First-principles data

[DD-r²SCAN] silicon, substitutional gold paired with substitutional nitrogen (Au_{Si}–N_{Si}), in its lowest form at each charge (remark: the spin is unsure): lowest principal value of the elastic dipole (positive if it expands the crystal) (charge 0) = -15.7 eV, middle principal value of the elastic dipole (positive if it expands the crystal) (charge 0) = -15.7 eV, highest principal value of the elastic dipole (positive if it expands the crystal) (charge 0) = -1.6 eV